Computed values

Within PBEsol, ε-TiH2 (at p = 12 GPa) (remark: without LO-TO splitting) is found to have a highest Γ-point phonon frequency of 1470 cm^-1.

Within PET-OMAD-S (machine-learned potential), CdZnSSe (P3m1) is found to have a B0 of 59 GPa.